| crystal | case | functional | remark | NQCC C_Q for ¹⁷O [MHz] | quadrupolar asymmetry parameter ηQ |
|---|---|---|---|---|---|
| melt-quenched amorphous InGaZnO4 (quench rate 270 K/ps) | O atom (of a hydroxyl; neighbours Zn at 1.97 Å (which has 5 O), In at 2.13 Å (6 O); H at 0.984 Å; 0.98 Å from the defect) at interstitial H (charge +1; as a hydroxyl; nearest metals Zn at 2.3 Å, In at 2.6 Å, Ga at 2.6 Å, Zn at 2.7 Å and In at 3.0 Å) | HSE06 on r2SCAN geometries | such values missed their lab check; a learned potential made the glass | -4.62 | 0.84 |